According to DFT-r2SCAN, Co substituting for Ni in CuNiP (space group F-43m) (1 in 8) has a lattice constant a of 5.311 Å, a mean distance from the doped site to its 4 nearest neighbours of 2.270 Å and a change in volume per atom of -0.406 %.
At the DFT-HSE06 level, the (110) surface of MgYNiCu (space group F-43m) (11.4 Å film) shows a work function of 3.2 eV.
At the GAM level, the (110) surface of AgInSn (space group F-43m) (9.3 Å film) shows a density of states within about 0.2 eV of the Fermi level of 0.354 states/eV per atom.
At the DFT-PBEsol level, AuCu6Sn5 (space group P-6m2) shows a density of states within about 0.4 eV of the Fermi level of 0.371 states/eV per atom.
According to r²SCAN+rVV10, a (11-20) slab of Hf2PSe (space group R3m) (3.6 Å thick) (remark: doubtful: it includes the strain energy of another functional's geometry) has a surface energy of 1.3 J/m2.
According to DFT-HSE06, a slab model of the (110) surface of MnRhZr2 (~11 Å thick, outermost Mn replaced by Ni) has a density of states within about 0.2 eV of the Fermi level of 0.361 states/eV per atom.
According to DFT-r2SCAN, a (110) slab of CuMoTi2 (space group Fm-3m) (4.3 Å thick) has a surface energy of 2.2 J/m2.
According to rev-vdW-DF2, a two-dimensional structure of I6InRu (space group C2) (layer number N = 1) has an energy of formation of -0.5 eV/atom.
According to r²SCAN+D3(BJ), a neutral Se vacancy (site 2 of 3) in ordered GaSe0.75S0.25 (space group C2/m) (32-atom supercell) has a calculated widest gap near the Fermi level of 0.593 eV and a calculated gap between filled and empty levels of 0.593 eV.
According to DFT-PBEsol, a neutral In antisite on the Sb site (site 1 of 3) in ordered InAs0.25Sb0.75 (space group P3m1) (32-atom supercell) has a density of states within about 0.4 eV of the Fermi level of 0.183 states/eV per atom.
According to DFT-HSE06, Er substituting for Bi in tetragonal zircon bismuth vanadate (1 out of 6) has a calculated gap between filled and empty levels of 3.302 eV, a net spin moment of the cell of 3 μB and a largest spin moment on one atom of 2.956 μB.
According to rVV10, a two-dimensional structure of BrPoSc (space group Pmmn) (2-layer) has an electron affinity of 4.6 eV.
According to DFT-r2SCAN, Cr2V (space group Fd-3m) has a density of states within about 0.4 eV of the Fermi level of 1.144 states/eV per atom.
At the PET-OMAD-S (machine-learned potential) level, a neutral Au antisite on the Pt site (site 1 of 2) in AuPt4Zn10 (space group C2/m) (relative to the pure elements, supercell of 45 atoms) shows a defect formation energy of 0.6 eV.
At the DFT-r2SCAN level, a neutral Se vacancy (site 6 of 8) in PtSe8Sn2Ta (space group Pm) (36-atom supercell) shows a density of states within about 0.4 eV of the Fermi level of 0.221 states/eV per atom.
According to r²SCAN+D3(BJ), a neutral Se antisite on the Sb site (site 3 of 3) in Sb3ScSe6 (space group Cm) (30-atom supercell) has a calculated widest gap near the Fermi level of 0.243 eV and a calculated gap between filled and empty levels of 0.000 eV.
At the DFT-r2SCAN level, Au substituting for Pt (site 1 of 2) in D024 Pt3Ti (doped with 2.78% gold) shows a lattice constant a of 5.553 Å, a lattice constant c of 9.062 Å, a mean distance from the doped site to its 12 nearest neighbours of 2.802 Å and a change in volume per atom of 0.306 %.
According to DFT-HSE06, a neutral Pt vacancy (site 1 of 2) in CaPt2 (space group P6_3/mmc) (36-atom supercell) has a density of states within about 0.4 eV of the Fermi level of 0.356 states/eV per atom.
According to DFT-PBEsol, a (11-20) slab of CGaMo2 (space group R3m) (4.5 Å thick) has a surface energy of 2.6 J/m2.
According to MS-B86bl, a (11-20) slab of AsBeHSr (space group P3m1) (4.0 Å thick) (remark: doubtful: it includes the strain energy of another functional's geometry) has a surface energy of 0.6 J/m2.
According to DFT-HSE06, a neutral O interstitial in KAgSiF6 (space group P312) (27-atom cell) (remark: doubtful: the run may have ended in a false, metastable or unconverged electronic or spin state) has a calculated widest gap near the Fermi level of 3.001 eV and a calculated gap between filled and empty levels of 0.000 eV.
According to WC, Pd5Ni (space group P4/mmm) has a density of states within about 0.2 eV of the Fermi level of 1.857 states/eV per atom, a spin polarisation near the Fermi level of -32.17 % and a largest spin moment on one atom of 0.887 μB.
According to SevenNet-0 (machine-learned potential), Ag4SiCO6 (space group Pm) has a volume of 13 Å³/atom.
At the DFT (LDA) level, a (001) slab of FeRbS2 (space group C2/c) (9.5 Å thick) (remark: doubtful: it includes the strain energy of another functional's geometry) shows a surface energy of 0.8 J/m2.